Calculated properties

We ran DFT-r2SCAN on Al5Sb3Se3 [Pmm2, #25] and found that its lowest zone-centre optic mode frequency (negative when imaginary) is 44.82 1/cm, its average lattice thermal conductivity at 300 K is 10.86 W/m·K and its average lattice thermal conductivity of the isotopically pure crystal at 300 K is 11.26 W/m·K.

When B5PAsSb3 [Imm2, #44] (at 1 GPa) is calculated with DFT-r2SCAN, the cell volume per atom is 15.7 Å³/atom.

When CaAc2O4 [I4/mmm, #139] is calculated with DFT-HSE06, the formation energy from the elements is -3.04 eV per atom.

When Pb3ZnSTe3 [R3m, #160] is calculated with DFT-HSE06, the formation energy from the elements is -0.37 eV per atom.